Q: What does r²SCAN give for Mg4N8Nb3Ti [R-3m]?
A: The nearest-neighbour bond length d(Ti–N) is 2.13 angstrom, the nearest-neighbour bond length d(Nb–N) is 2.15 angstrom and the nearest-neighbour bond length d(Mg–N) is 2.19 angstrom.